* TiMoSi$_{4}$ (titanium molybdenum silicide) [F222, #22]: PET-OMat-S (machine-learned potential) volume 14 Å³ per atom
* SnGe7 [Cm]: HSE06 calculated gap between filled and empty levels 0.096 eV
* PbCdTe2 [R-3m]: SevenNet-0 (machine-learned potential) (remark: without LO-TO splitting) highest zone-center phonon 106 cm⁻¹
* KF (potassium fluoride) [Fm-3m, #225], (001) facet, 13.6-Å-thick slab: HSE06@PBE ionization energy 7.8 eV; vs experimental value: KF (Fm-3m): ionisation energy = 10.44 eV (photoelectric threshold)